Calculated properties

At the HSE level, the (010) facet of ordered MnP$_{0.5}$As$_{0.5}$ (Pmn2$_1$, no. 31) (10.6 Å thin film) (remark: doubtful: it includes the strain energy of another functional's geometry) shows a surface energy of 0.64 J/m2.